amorphous Si3N4 film surface with NH2 and NH site densities of 4.3 and 4.3 nm⁻², respectively, reaction Mo(CO)6 → Mo(CO)5* + CO, lateral cell area: 1.16 nm²
functional: r2SCAN+rVV10
remark: one patch of a glass that a learned potential made; the slab has a lower form
Bader partial charge on the reacting N atom in the transition-state structure: -1.53 e
Bader partial charge on the reacting Mo atom in the transition-state structure: 1.47 e
Bader partial charge on the reacting C atom in the transition-state structure: 1.11 e

hydrogen-covered GaN(000-1), reaction GaH(g) + H* → GaH2* (insertion in a surface bond) at a surface N atom, 0.75 ML H coverage, 1.05 nm² surface cell
functional: r2SCAN+rVV10
q_Bader of the reacting N atom at the TS: -1.55 e
q_Bader of the reacting H atom at the TS: -0.01 e
q_Bader of the reacting Ga atom at the TS: 0.86 e